Simulation summary

Formula & System & Method & Remark & Result \\
\hline
Si(100)-(2×1) with 0.5 ML NH$_2$ and 0.5 ML H (one of each on every dimer, NH$_2$ all on one side of the row) & band of the antisymmetric C-H stretch of CH3 bonded to C (6 modes per cell) at the reacting site after the step N-H* + Hf(NEtMe)4 → N-Hf(NEtMe)3* + HNEtMe, 1.2 nm² cell & r²SCAN+rVV10 & the product may have lower forms & harmonic wavenumber of the band's lowest mode 3067 cm-1; harmonic wavenumber of the band's highest mode 3099 cm-1 \\
α-cristobalite SiO$_2$(101) with a single-silanol density of 4.9 nm⁻² & band of the Si-O stretch of OH bonded to Si (mixed with the motion of the slab's own bonds; bend of OH bonded to Si; the higher in wavenumber of 2 such; 6 modes per cell) at the reacting site after the step Hf-O-H* + HfCl4 → Hf-O-HfCl3* + HCl (earlier: HfCl4 binds at O-H and loses Cl as HCl, then H2O replaces the grafted group's Cl with OH, releasing HCl (three times)), 1.6 nm² cell & r²SCAN+rVV10 & such values missed their lab check in r2SCAN+rVV10; the product may have lower forms & harmonic wavenumber of the band's lowest mode 951 cm-1; harmonic wavenumber of the band's highest mode 997 cm-1 \\
Si$_{0.5}$Ge$_{0.5}$(100) decorated with OH on each dimer's Si atom and H on its Ge atom, zigzag along the row & band of the antisymmetric Si-C stretch of CH3 bonded to Si (mixed with the rock of CH3 bonded to Si; 2 modes per cell) at the reacting site after the step O-H* + SiMe3(NMe2) → O-SiMe3* + HNMe2, 1.2 nm² cell & r²SCAN+rVV10 & one random arrangement of the alloy; the product may have lower forms & harmonic wavenumber of the band's lowest mode 701 cm-1; harmonic wavenumber of the band's highest mode 707 cm-1 \\
adsorbate-free Ir(111) & band of the antisymmetric deformation of CH3 bonded to O (2 modes per cell) at the reacting site before the step OMe* + H* → MeOH (earlier: MeOH dissociates at a bond to H), 1.0 nm² cell & r²SCAN+rVV10 & such values missed their lab check in r2SCAN+rVV10 & harmonic wavenumber of the band's lowest mode 1405 cm-1; harmonic wavenumber of the band's highest mode 1425 cm-1 \\
Ru(0001), with a quarter layer of O in hcp hollows (2×2) & band of the antisymmetric C-H stretch of CH3 bonded to In (4 modes per cell) at the reacting site after the step InMe3 → InMe2* + Me*, 1.0 nm² cell & r²SCAN+rVV10 & such values missed their lab check in r2SCAN+rVV10; the product may have lower forms & harmonic wavenumber of the band's lowest mode 3112 cm-1; harmonic wavenumber of the band's highest mode 3136 cm-1 \\
(010) facet of beta-phase Ga$_2$O$_3$ hydroxylated to 5.8 terminal and 5.8 bridging OH sites per nm² & band of the antisymmetric Ga-O stretch of OH bonded to two Ga (mixed with the Ga-O stretch of OH bonded to Ga; 8 modes per cell), 1.4 nm² cell & r²SCAN+rVV10 & such values missed their lab check in r2SCAN+rVV10; noisy force constants; less sure, as it couples to atoms that were held & harmonic wavenumber of the band's lowest mode 571 cm-1; harmonic wavenumber of the band's highest mode 615 cm-1; harmonic wavenumber (as seen by a field normal to the surface) 584 cm-1; harmonic wavenumber (as seen by a field parallel to the surface) 591 cm-1 \\
AlN(10-10), with one OH on each top Al and one H on each top N & band of the bend of OH bonded to Al (2 modes per cell) at the reacting site after the step O-H* + HfCl4 → O-HfCl3* + HCl, 0.9 nm² cell & r²SCAN+rVV10 & the product may have lower forms & harmonic wavenumber of the band's lowest mode 678 cm-1; harmonic wavenumber of the band's highest mode 699 cm-1 \\
adsorbate-free Mo(110) & band of the umbrella of CH3 bonded to C (4 modes per cell) at the reacting site after the step SiH3(NiPr2) → SiH3* + NiPr2*, 1.1 nm² cell & r²SCAN+rVV10 & such values missed their lab check in r2SCAN+rVV10; the product may have lower forms & harmonic wavenumber of the band's lowest mode 1363 cm-1; harmonic wavenumber of the band's highest mode 1392 cm-1 \\
hydroxylated α-Al2O3(0001), with 15.3 bridging OH per nm² & band of the antisymmetric deformation of SiH3 bonded to O (mixed with the O-Si stretch of SiH3 bonded to O; 2 modes per cell) at the reacting site after the step O-H* + SiH3(NSi2H6) → O-SiH3* + disilazane, 1.4 nm² cell & r²SCAN+rVV10 & such values missed their lab check in r2SCAN+rVV10; the product may have lower forms & harmonic wavenumber of the band's lowest mode 953 cm-1; harmonic wavenumber of the band's highest mode 966 cm-1 \\
amorphous InGaZnO$_4$ with 6.9 OH/nm² & band of the symmetric C-H stretch of CH3 bonded to Al (2 modes per cell) at the reacting site before the step O-H* + O-AlMe2* → (O)2AlMe* + CH4 (earlier: AlMe3 monomer binds at O-H and loses Me as CH4), 1.2 nm² cell & r²SCAN+rVV10 & such values missed their lab check in r2SCAN+rVV10; one small patch, and a learned potential made the glass; noisy force constants & harmonic wavenumber of the band's lowest mode 2975 cm-1; harmonic wavenumber of the band's highest mode 2985 cm-1; harmonic wavenumber (as seen by a field normal to the surface) 2985 cm-1; harmonic wavenumber (as seen by a field parallel to the surface) 2978 cm-1 \\
aminated monoclinic-phase HfO$_2$(001) surface with 3.8 nm⁻² bridging NH$_2$ plus 3.8 nm⁻² bridging OH & band of the twist of NH2 bonded to two Hf (mixed with the wag of NH2 bonded to two Hf; 3 modes per cell) at the reacting site before the step N-H* + HfCl4 → N-HfCl3* + HCl, 1.1 nm² cell & r²SCAN+rVV10 & such values missed their lab check in r2SCAN+rVV10 & harmonic wavenumber of the band's lowest mode 682 cm-1; harmonic wavenumber of the band's highest mode 692 cm-1 \\
adsorbate-free Ta(110) & band of the C-H stretch of CH bonded to two C and Ru (5 modes per cell) at the reacting site after the step RuCp2 → Ru(C5H5)* + C5H5*, 1.2 nm² cell & r²SCAN+rVV10 & such values missed their lab check in r2SCAN+rVV10; the product may have lower forms & harmonic wavenumber of the band's lowest mode 3206 cm-1; harmonic wavenumber of the band's highest mode 3235 cm-1 \\
adsorbate-free Cu(111) & band of the antisymmetric deformation of CH3 bonded to Si (mixed with the antisymmetric deformation of CH3 bonded to N; umbrella of CH3 bonded to N; 7 modes per cell) at the reacting site after the step SiMe3(NMe2) → SiMe3* + NMe2*, 0.9 nm² cell & r²SCAN+rVV10 & such values missed their lab check in r2SCAN+rVV10; the product may have lower forms & harmonic wavenumber of the band's lowest mode 1412 cm-1; harmonic wavenumber of the band's highest mode 1440 cm-1 \\
Ge(100)-(2×1) with 0.5 ML OH and 0.5 ML H (one of each on every dimer, OH all on one side of the row) & band of the Ge-O stretch of OH bonded to Ge (3 modes per cell) at the reacting site before the step O-H* + Hf(NEtMe)4 → O-Hf(NEtMe)3* + HNEtMe, 1.3 nm² cell & r²SCAN+rVV10 & - & harmonic wavenumber of the band's lowest mode 641 cm-1; harmonic wavenumber of the band's highest mode 663 cm-1 \\